Simulation summary

Formula & Symmetry & System & Functional & Result \\
\hline
rhombohedral zinc fluorozirconate & R-3 & +1.6% uniaxial strain along [0001] & PET-OMAD-S (machine-learned potential) & ΔE vs. the undeformed cell 0.896 meV atom⁻¹; longitudinal stress in uniaxial tension (+) or compression (−) 0.711 GPa \\
cubic RuTaAs & F-43m & - & DFT-PBEsol & incompressibility 210 GPa \\